| crystal | symmetry | case | functional | remark | result | experimental value |
|---|---|---|---|---|---|---|
| CdHgSSe(11-20) surface | P3m1 | 4.2 Å film | LDA | doubtful: it includes the strain energy of another functional's geometry | surface energy σ 0.36 J m-2 | - |
| TlGaGe2Te2 | R3m | atomically thin sheet, 1 layer | PBE+D3(BJ) | - | cleavage energy E_cl 0.35 J m-2 | - |
| MnFe6 intermetallic | C2/m | (100) slab, 4.4 Å film | PBEsol | - | average nearest-neighbor distance 2.378 Å; vertical distance between the film's topmost and bottommost nuclei 3.598 Å; shortest interatomic distance 2.338 Å | - |
| manganese sulfide | R-3m | Fe atom occupying a Mn lattice site, 1 in 14 | r2SCAN | - | net spin magnetic moment per cell 0.999 μ_B; maximum local spin moment 4.321 μ_B | - |
| Th2SbN2 | I4/mmm | neutral Sb vacancy, under -2% of biaxial strain in the (001) plane, 25-atom cell | r2SCAN | - | density of states N(E) averaged over approximately E_F ± 0.4 eV 0.217 states/eV per atom | - |
| PbSiGe2 | Cm | (010) surface, 6.3 Å film | LDA | - | density of states N(E) averaged over approximately E_F ± 0.2 eV 0.334 states/eV per atom | - |
| zircon-type hafnium silicate(110) surface | - | 9.4 Å film | PBE | - | surface energy σ 1.19 J m-2 | - |
| CrCS | Pmn21 | (100) surface, 4.3 Å film | HSEsol | doubtful: this k-mesh is coarse for a metal | electron affinity χ 4.12 eV | - |
| SiO2 | - | (110) film, about 9 Å thick, with Se for the outermost O | PBEsol | - | average nearest-neighbor distance 1.832 Å; thickness excluding van der Waals radii 10.02 Å; nearest-neighbor distance between a substituted site and the rest of the film 2.366 Å | - |
| MgY2C2 (magnesium yttrium carbide) | P-6m2 | (11-20) slab, 3.7 Å film | PBEsol | - | density of states N(E) averaged over approximately E_F ± 0.2 eV 0.546 states/eV per atom | - |
| In3Ga2P5 (indium gallium phosphide) | I-4m2 | - | PBE | - | unit-cell parameter a 4.075 Å; length of lattice vector c 28.99 Å; volumetric mass density 4.407 g/cm³; average nearest-neighbor distance 2.487 Å; shortest interatomic distance 2.421 Å | - |
| CrSi2 | P6422 | - | PBE | - | enthalpy of formation -0.36 eV per atom | formation enthalpy -24 kcal/mol (C40) |